DFT results

Q: What does r2SCAN+rVV10 give for anatase-phase TiO$_{2}$ in which 2 In and 1 W replace Ti atoms in a cell of 8 formula units (lowest-energy configuration found, zero stress, space group P1, axes of the ideal anatase cell with a ≤ b) (remark: this method missed its lab check; the cell is polar, so this may be a frozen ferroelectric's response)?
A: The soft-mode share of the c-axis lattice permittivity is 0.14.